Relaxed structures from a DFT study of an O vacancy holding one H in amorphous In-Zn oxide (In:Zn = 1:5)

They can include metastable forms and reference structures, such as a clean host or a free molecule. Learned potentials proposed many of the starting structures, and made any amorphous part.

A periodic cell (HIn12O77Zn60, charge +1), relaxed in r2SCAN:
150
Lattice="12.3083 0 0 0 12.3083 0 0 0 12.3083" pbc="T T T"
O 2.775 4.762 0.054
Zn 6.711 0.364 0.167
Zn 8.627 10.153 0.197
Zn 7.224 6.53 0.301
O 0.438 0.439 0.374
Zn 6.313 3.222 0.363
O 9.647 5.676 0.378
Zn 3.277 10.663 0.513
Zn 9.431 2.03 0.711
O 5.002 9.986 0.934
O 0.212 6.925 1.131
O 2.895 7.764 1.194
Zn 11.241 11.756 1.195
O 3.233 1.425 1.282
O 4.966 4.175 1.379
O 7.824 2.851 1.544
Zn 3.236 3.336 1.518
In 2.014 5.953 1.546
Zn 4.782 8.073 1.656
In 0.911 8.851 1.74
Zn 8.571 4.581 1.82
Zn 1.539 0.604 1.947
O 9.822 7.841 1.965
O 6.251 0.448 2.067
O 10.246 0.895 2.1
O 8.412 10.543 2.111
In 10.97 6.02 2.153
O 7.315 5.975 2.265
Zn 6.46 10.511 2.277
O 11.85 10.285 2.373
O 2.729 11.24 2.455
O 2.014 4.294 2.691
In 4.351 0.236 2.787
O 10.152 4.204 2.894
O 6.233 8.579 2.941
Zn 5.694 4.955 2.97
Zn 7.987 7.649 3.011
Zn 9.999 9.487 2.989
Zn 6.997 2.099 3.134
Zn 11.109 2.232 3.217
Zn 9.017 12.102 3.15
O 0.446 0.989 3.523
O 4.556 6.52 3.483
H 5.303 7.136 3.618
O 1.586 8.338 3.667
Zn 12.038 11.412 4.034
O 11.923 5.825 4.067
Zn 2.441 10.099 4.1
O 5.961 3.424 4.183
O 8.149 1.067 4.324
O 10.187 10.993 4.334
O 5.722 11.199 4.267
Zn 1.19 4.62 4.356
Zn 3.168 7.302 4.647
O 8.915 8.34 4.568
O 3.673 0.928 4.727
Zn 5.746 9.225 4.707
Zn 10.375 4.759 4.816
Zn 0.397 7.377 4.915
O 10.853 2.805 5.056
O 3.8 9.116 5.107
In 1.635 1.039 5.305
O 1.279 11.205 5.252
Zn 7.167 12.126 5.42
Zn 4.84 2.426 5.493
O 1.982 6.092 5.546
Zn 9.137 2.129 5.619
O 1.515 3.168 5.601
Zn 4.582 11.801 5.784
Zn 6.398 4.623 5.863
O 11.704 8.618 5.943
Zn 8.146 7.246 6.029
In 9.802 9.73 5.983
O 9.668 5.834 6.26
O 6.417 8.363 6.29
O 7.922 3.502 6.438
O 5.876 1.03 6.457
Zn 12.133 2.742 6.523
Zn 2.72 4.637 6.636
O 8.058 10.9 6.602
O 4.502 3.895 6.723
Zn 0.53 10.035 6.767
Zn 5.738 6.672 7.091
Zn 10.84 7.241 7.13
Zn 3.809 9.17 7.079
O 11.193 11.062 7.181
O 0.882 1.177 7.385
O 9.223 1.347 7.418
O 9.198 8.256 7.539
Zn 6.631 9.862 7.515
O 4.788 10.875 7.452
Zn 7.257 1.965 7.627
O 3.851 7.26 7.648
O 11.044 3.653 7.799
Zn 9.419 11.808 7.763
In 9.063 4.525 7.864
O 2.022 9.422 7.868
O 0.077 6.793 8.135
Zn 1.922 7.429 8.193
Zn 5.083 0.368 8.338
O 1.845 4.158 8.357
Zn 0.017 4.893 8.411
Zn 12.215 12.131 8.497
Zn 1.969 2.176 8.669
Zn 4.661 3.601 8.701
Zn 10.36 2.085 8.841
O 3.862 1.712 9.023
O 6.559 3.369 8.954
O 6.428 6.764 9.007
O 6.852 0.541 9.085
O 6.898 9.457 9.384
O 9.021 5.841 9.531
Zn 4.501 7.016 9.52
In 8.359 7.873 9.472
O 9.474 11.051 9.525
Zn 2.558 10.195 9.608
O 9.085 3.219 9.735
Zn 6.985 5.081 9.795
O 0.489 10.723 9.762
Zn 7.553 11.256 9.842
O 11.437 0.982 9.948
O 4.164 5.074 9.996
O 1.814 6.972 10.241
Zn 12.142 7.038 10.195
Zn 7.349 2.108 10.282
O 3.965 8.866 10.316
Zn 11.014 9.997 10.266
In 2.037 4.752 10.441
O 12.12 5.044 10.412
O 10.634 8.126 10.592
O 1.806 2.481 10.7
Zn 9.907 0.135 10.883
In 10.161 4.503 11.024
O 3.043 11.661 11.05
In 3.586 1.379 11.207
In 5.848 9.178 11.326
Zn 1.005 11.435 11.45
Zn 0.054 2.019 11.474
O 8.403 1.083 11.643
O 5.605 1.765 11.599
Zn 2.628 8.11 11.573
O 6.808 4.849 11.681
O 7.999 8.22 11.722
O 7.021 10.929 11.705
Zn 4.742 5.326 11.952
O 10.376 10.855 12.034
O 10.914 2.974 12.254
O 5.385 7.238 12.253
Zn 9.856 7.653 12.303
O 1.595 9.722 12.29

A periodic cell (HIn12O77Zn60, charge +1), relaxed in HSE06:
150
Lattice="12.3083 0 0 0 12.3083 0 0 0 12.3083" pbc="T T T"
O 2.76 4.757 0.033
O 1.611 9.719 0.005
Zn 6.7 0.365 0.169
Zn 8.619 10.161 0.205
Zn 7.203 6.531 0.289
O 0.439 0.433 0.379
Zn 6.3 3.224 0.377
O 9.666 5.663 0.368
Zn 3.289 10.67 0.526
Zn 9.425 2.025 0.713
O 5.006 9.968 0.93
O 0.192 6.933 1.14
O 2.88 7.734 1.202
Zn 11.243 11.75 1.197
O 3.232 1.436 1.303
O 4.949 4.184 1.375
O 7.821 2.855 1.543
Zn 3.222 3.347 1.515
In 1.973 5.938 1.498
Zn 4.773 8.063 1.649
In 0.909 8.841 1.739
Zn 8.572 4.588 1.804
Zn 1.543 0.607 1.946
O 9.811 7.833 1.961
O 6.229 0.453 2.074
O 10.248 0.893 2.103
O 8.405 10.539 2.121
O 7.313 5.979 2.249
In 10.956 6.032 2.159
Zn 6.45 10.505 2.291
O 11.855 10.274 2.369
O 2.752 11.256 2.462
O 1.97 4.3 2.654
In 4.343 0.265 2.797
O 10.146 4.229 2.89
Zn 5.692 4.96 2.961
Zn 7.978 7.653 3.01
O 6.223 8.575 2.951
Zn 9.996 9.478 2.99
Zn 7.016 2.096 3.139
Zn 11.116 2.226 3.218
Zn 9.036 12.091 3.16
O 0.452 0.982 3.529
O 4.569 6.529 3.481
H 5.311 7.149 3.6
O 1.579 8.356 3.66
Zn 12.044 11.401 4.03
O 11.921 5.833 4.054
Zn 2.441 10.106 4.096
O 5.976 3.429 4.178
O 8.161 1.059 4.329
Zn 1.198 4.628 4.339
O 10.197 10.974 4.341
O 5.725 11.201 4.272
Zn 3.168 7.307 4.622
O 8.915 8.333 4.573
O 3.67 0.937 4.731
Zn 5.736 9.224 4.715
Zn 10.386 4.764 4.814
Zn 0.401 7.377 4.904
O 10.852 2.807 5.048
O 3.79 9.119 5.107
In 1.637 1.04 5.3
O 1.284 11.214 5.252
Zn 7.172 12.123 5.423
Zn 4.858 2.439 5.496
O 1.992 6.086 5.521
Zn 9.148 2.121 5.63
O 1.509 3.163 5.582
Zn 4.594 11.813 5.782
Zn 6.444 4.633 5.853
O 11.7 8.61 5.942
Zn 8.141 7.243 6.033
In 9.8 9.717 5.983
O 9.688 5.832 6.27
O 6.405 8.382 6.305
O 5.886 1.033 6.457
Zn 12.135 2.741 6.514
O 7.95 3.501 6.453
Zn 2.716 4.63 6.624
O 8.07 10.893 6.599
O 4.496 3.894 6.724
Zn 0.526 10.03 6.756
Zn 5.73 6.689 7.097
Zn 10.836 7.249 7.142
Zn 3.801 9.175 7.074
O 11.191 11.048 7.189
O 0.888 1.174 7.371
O 9.23 1.336 7.424
O 9.19 8.257 7.548
Zn 6.633 9.873 7.522
O 4.783 10.884 7.45
Zn 7.27 1.969 7.633
O 3.844 7.27 7.661
O 11.054 3.657 7.794
Zn 9.42 11.795 7.761
In 9.084 4.535 7.86
O 2.019 9.434 7.873
O 0.078 6.794 8.143
Zn 1.919 7.451 8.221
Zn 5.097 0.37 8.335
O 1.843 4.153 8.354
Zn 0.021 4.896 8.418
Zn 12.21 12.13 8.5
Zn 1.976 2.175 8.661
Zn 4.669 3.598 8.693
Zn 10.354 2.101 8.839
O 3.863 1.702 9.025
O 6.561 3.36 8.96
O 6.424 6.76 9.022
O 6.859 0.533 9.088
O 6.895 9.456 9.394
O 9.019 5.845 9.519
Zn 4.5 7.014 9.521
In 8.328 7.859 9.461
O 9.473 11.061 9.532
Zn 2.556 10.201 9.614
O 9.09 3.241 9.733
Zn 6.997 5.07 9.798
O 0.491 10.732 9.774
O 11.431 0.99 9.937
Zn 7.557 11.251 9.862
O 4.157 5.068 9.993
Zn 12.147 7.028 10.198
Zn 7.344 2.097 10.283
O 1.822 6.964 10.254
O 3.964 8.879 10.327
Zn 11.005 9.997 10.273
In 2.044 4.747 10.425
O 12.126 5.034 10.415
O 10.657 8.128 10.605
O 1.817 2.475 10.698
Zn 9.91 0.137 10.883
In 10.175 4.495 11.023
O 3.047 11.675 11.069
In 3.586 1.38 11.194
In 5.846 9.178 11.327
Zn 0.057 2.007 11.47
Zn 1.019 11.425 11.464
O 8.397 1.08 11.643
O 5.587 1.764 11.61
Zn 2.641 8.109 11.583
O 6.796 4.844 11.682
O 7.998 8.211 11.709
O 7.008 10.923 11.716
Zn 4.737 5.321 11.944
O 10.366 10.862 12.038
O 10.907 2.961 12.239
O 5.371 7.244 12.236
Zn 9.847 7.631 12.288

A periodic cell (HIn12O77Zn60, charge +1), relaxed in r2SCAN:
150
Lattice="12.3083 0 0 0 12.3083 0 0 0 12.3083" pbc="T T T"
Zn 6.719 0.346 0.142
O 2.818 4.885 0.083
Zn 8.661 10.112 0.143
Zn 7.217 6.532 0.289
O 0.441 0.448 0.358
Zn 6.312 3.197 0.352
O 9.669 5.657 0.379
Zn 3.208 10.589 0.523
Zn 9.429 2.006 0.692
O 4.972 10.004 0.902
O 2.881 7.94 1.1
O 3.24 1.418 1.245
O 0.362 6.834 1.188
Zn 11.25 11.752 1.172
O 4.957 4.084 1.373
O 7.846 2.856 1.511
Zn 3.17 3.348 1.479
Zn 4.773 7.985 1.744
In 0.878 8.819 1.676
Zn 8.578 4.595 1.825
In 2.302 6.046 1.751
Zn 1.549 0.599 1.929
O 6.266 0.442 2.045
O 9.875 7.805 1.962
O 10.256 0.887 2.086
In 11.075 5.958 2.112
Zn 6.49 10.515 2.122
O 8.451 10.553 2.051
O 7.294 5.973 2.244
O 11.863 10.292 2.348
O 2.735 11.259 2.459
O 1.834 4.205 2.583
In 4.362 0.25 2.792
O 6.292 8.65 2.848
O 10.174 4.18 2.873
Zn 5.551 5.11 2.898
Zn 10.02 9.48 2.92
O 4.117 6.437 3.024
Zn 7.979 7.634 3.002
Zn 7.005 2.125 3.092
Zn 9.02 12.097 3.13
Zn 11.141 2.243 3.174
O 0.454 0.979 3.509
O 1.557 8.348 3.629
Zn 12.036 11.402 4.022
O 6.032 3.538 4.132
O 11.925 5.808 4.082
Zn 2.415 10.082 4.059
O 8.14 1.072 4.3
Zn 1.213 4.61 4.306
O 10.176 10.951 4.302
O 5.645 11.269 4.286
Zn 3.205 7.263 4.511
Zn 5.665 9.273 4.528
O 8.83 8.284 4.599
O 3.704 1.078 4.713
Zn 10.419 4.726 4.798
Zn 0.412 7.371 4.892
O 10.888 2.767 5.04
O 3.788 9.071 5.057
O 1.291 11.21 5.244
In 1.66 1.058 5.274
Zn 7.125 12.151 5.382
Zn 4.955 2.65 5.546
Zn 6.902 4.766 5.451
O 2.001 6.101 5.508
Zn 9.195 2.06 5.605
O 1.528 3.19 5.609
Zn 4.551 11.948 5.793
O 11.674 8.606 5.907
In 9.746 9.685 5.939
Zn 8.066 7.12 6
O 6.37 8.504 6.227
O 9.712 5.777 6.258
O 8.009 3.479 6.395
O 5.858 1.133 6.455
Zn 12.149 2.725 6.517
H 5.63 7.971 6.562
O 8.016 10.91 6.564
Zn 2.612 4.642 6.662
Zn 0.496 10.019 6.729
O 4.492 4.119 6.835
Zn 3.722 9.222 7.002
Zn 10.822 7.226 7.083
O 11.162 11.048 7.14
Zn 5.459 5.893 7.171
O 0.901 1.173 7.374
O 9.214 1.318 7.421
O 4.737 10.923 7.415
O 3.912 7.25 7.549
O 9.125 8.192 7.481
Zn 6.578 9.996 7.539
Zn 7.274 1.97 7.609
Zn 9.402 11.771 7.743
O 11.068 3.606 7.817
O 1.989 9.384 7.838
In 9.111 4.501 7.86
O 0.069 6.771 8.08
Zn 1.937 7.385 8.118
Zn 5.065 0.394 8.359
O 1.83 4.149 8.402
Zn 0.009 4.882 8.421
Zn 12.206 12.124 8.443
Zn 1.931 2.174 8.711
Zn 4.623 3.557 8.808
O 6.39 6.59 8.826
Zn 10.352 2.056 8.851
O 6.54 3.319 8.931
O 3.834 1.711 9.042
O 6.85 0.476 9.054
In 8.304 7.832 9.415
O 6.836 9.395 9.358
O 9.004 5.824 9.525
Zn 4.528 7.055 9.459
O 9.46 11.006 9.503
Zn 2.524 10.175 9.592
O 9.073 3.212 9.72
O 0.483 10.726 9.704
Zn 7.021 5.018 9.8
Zn 7.549 11.198 9.844
O 11.45 0.959 9.934
O 4.149 5.103 9.977
Zn 12.145 7.048 10.142
O 1.809 6.982 10.156
Zn 11.031 9.971 10.244
Zn 7.337 2.054 10.258
O 3.957 8.846 10.262
O 12.11 5.056 10.409
In 2.024 4.787 10.499
O 10.646 8.111 10.583
O 1.817 2.504 10.738
Zn 9.916 0.104 10.854
In 10.162 4.494 11.021
O 3.027 11.641 11.022
In 3.575 1.345 11.25
In 5.794 9.172 11.358
Zn 0.983 11.466 11.396
Zn 0.059 2.023 11.476
Zn 2.58 8.104 11.517
O 8.411 1.052 11.611
O 5.618 1.74 11.56
O 6.796 4.841 11.674
O 8.01 8.189 11.671
O 7.028 10.893 11.7
Zn 4.748 5.327 11.94
O 10.401 10.841 12.001
O 10.901 2.955 12.228
O 1.502 9.748 12.214
O 5.389 7.237 12.258
Zn 9.859 7.622 12.291

A periodic cell (HIn12O77Zn60, charge +1), relaxed in HSE06:
150
Lattice="12.3083 0 0 0 12.3083 0 0 0 12.3083" pbc="T T T"
Zn 6.709 0.345 0.144
O 2.805 4.891 0.073
Zn 8.655 10.119 0.145
Zn 7.202 6.537 0.277
O 0.441 0.445 0.36
Zn 6.306 3.2 0.361
O 9.692 5.644 0.369
Zn 3.217 10.595 0.529
Zn 9.422 2.003 0.691
O 4.976 9.993 0.895
O 2.871 7.931 1.105
O 0.359 6.838 1.211
Zn 11.252 11.75 1.173
O 3.24 1.425 1.253
O 4.945 4.092 1.36
O 7.845 2.861 1.513
Zn 3.161 3.356 1.473
In 2.298 6.043 1.735
Zn 4.771 7.98 1.738
In 0.88 8.812 1.673
Zn 8.581 4.603 1.809
Zn 1.552 0.602 1.926
O 6.245 0.444 2.049
O 9.867 7.795 1.959
O 10.257 0.889 2.087
In 11.07 5.969 2.117
Zn 6.483 10.507 2.132
O 8.447 10.549 2.056
O 7.292 5.978 2.232
O 11.868 10.282 2.341
O 2.752 11.271 2.461
O 1.833 4.22 2.575
In 4.356 0.267 2.796
O 10.172 4.203 2.869
Zn 5.547 5.11 2.884
O 6.28 8.65 2.858
Zn 10.021 9.473 2.916
O 4.106 6.433 3.013
Zn 7.97 7.638 3.002
Zn 7.02 2.119 3.096
Zn 9.039 12.088 3.136
Zn 11.143 2.244 3.174
O 0.46 0.975 3.513
O 1.548 8.361 3.624
Zn 12.041 11.395 4.015
O 6.032 3.532 4.127
O 11.925 5.812 4.075
Zn 2.414 10.086 4.055
O 8.151 1.063 4.303
Zn 1.221 4.619 4.301
O 10.185 10.935 4.305
O 5.648 11.271 4.286
Zn 3.196 7.265 4.495
Zn 5.658 9.274 4.538
O 8.826 8.289 4.603
O 3.692 1.073 4.71
Zn 10.429 4.734 4.798
Zn 0.411 7.372 4.884
O 10.886 2.771 5.034
O 3.78 9.071 5.053
O 1.293 11.217 5.242
In 1.657 1.057 5.269
Zn 7.129 12.15 5.383
Zn 4.956 2.651 5.545
Zn 6.915 4.744 5.452
O 2.005 6.098 5.503
Zn 9.204 2.055 5.615
O 1.528 3.181 5.596
Zn 4.559 11.951 5.786
O 11.664 8.597 5.911
In 9.746 9.677 5.937
Zn 8.067 7.134 6.01
O 6.352 8.512 6.241
O 9.718 5.782 6.262
O 8.031 3.479 6.41
O 5.86 1.134 6.453
Zn 12.151 2.726 6.51
H 5.616 7.987 6.583
O 8.024 10.903 6.56
Zn 2.615 4.63 6.653
Zn 0.488 10.015 6.72
O 4.495 4.118 6.835
Zn 3.712 9.225 6.996
Zn 10.814 7.235 7.103
O 11.159 11.04 7.144
Zn 5.46 5.905 7.172
O 0.906 1.171 7.36
O 9.219 1.31 7.426
O 4.73 10.929 7.411
O 9.115 8.201 7.496
Zn 6.574 10.007 7.539
Zn 7.283 1.972 7.612
O 3.917 7.258 7.555
Zn 9.399 11.761 7.741
O 11.076 3.617 7.808
O 1.985 9.39 7.837
In 9.131 4.514 7.854
O 0.067 6.77 8.091
Zn 1.933 7.401 8.137
Zn 5.074 0.394 8.355
O 1.834 4.143 8.401
Zn 0.019 4.883 8.431
Zn 12.198 12.127 8.444
Zn 1.94 2.171 8.705
Zn 10.343 2.077 8.845
Zn 4.627 3.551 8.803
O 6.388 6.584 8.848
O 6.542 3.307 8.937
O 3.836 1.702 9.047
O 6.854 0.463 9.052
In 8.244 7.81 9.396
O 6.823 9.399 9.362
O 9.006 5.835 9.509
Zn 4.52 7.05 9.461
O 9.46 11.016 9.509
Zn 2.517 10.18 9.597
O 9.077 3.241 9.716
O 0.487 10.738 9.71
Zn 7.039 4.998 9.804
O 11.442 0.972 9.92
Zn 7.554 11.191 9.86
O 4.146 5.092 9.978
O 1.83 6.967 10.16
Zn 12.164 7.032 10.152
Zn 7.323 2.036 10.258
O 3.954 8.856 10.269
Zn 11.025 9.972 10.252
O 12.121 5.041 10.414
In 2.034 4.779 10.491
O 10.705 8.117 10.622
O 1.829 2.501 10.741
Zn 9.919 0.11 10.85
In 10.177 4.489 11.018
O 3.031 11.655 11.038
In 3.574 1.347 11.247
In 5.785 9.176 11.356
Zn 0.994 11.458 11.407
Zn 0.06 2.014 11.47
Zn 2.59 8.101 11.522
O 8.404 1.051 11.61
O 5.604 1.738 11.569
O 8.016 8.18 11.649
O 6.792 4.839 11.676
O 7.017 10.885 11.708
Zn 4.745 5.324 11.935
O 10.392 10.855 12.004
O 10.892 2.943 12.21
O 5.381 7.246 12.241
O 1.514 9.745 12.227
Zn 9.855 7.601 12.277
